DFT results

PBEsol on HSE06 geometries run on epitaxial In₀.₅Ga₀.₅As on InP(001) with no misfit strain relaxation, mean line of the regular In atoms inside the InP in a stack (remark: one small model of the interface; the alloy is an ordered stand-in) finished: RMS deviation of per-atom initial-state In 3d shifts from their mean = 0.01 eV
PBEsol on HSE06 geometries run on a-SiO₂/a-InGaZnO₄ stack, mean line of the regular In atoms inside the amorphous InGaZnO4 in a stack (remark: one small model of the interface) finished: RMS deviation of per-atom initial-state In 3d shifts from their mean = 0.14 eV
PBEsol on HSE06 geometries run on pseudomorphic In0.5Al0.5As on In0.5Ga0.5As(001), mean line of the regular In atoms inside the In0.5Al0.5As in a stack (remark: one small model of the interface; the alloy is an ordered stand-in) finished: RMS deviation of per-atom initial-state In 3d shifts from their mean = 0.00 eV